MgB2Te4 (space group I4/m) | r2SCAN | density 4.943 g/cm³ | mean distance to the nearest neighbour 2.378 Å | lattice constant a 7.826 Å | lattice constant c 6.103 Å | mean distance from the Te site to its 2 nearest neighbours 2.287 Å
Ti3S5Se (space group P3m1) | r2SCAN+D3(BJ) | density 3.619 g/cm³ | mean distance to the nearest neighbour 2.447 Å | lattice constant a 3.355 Å | lattice constant c 18.02 Å | mean distance from the Ti site to its 6 nearest neighbours 2.457 Å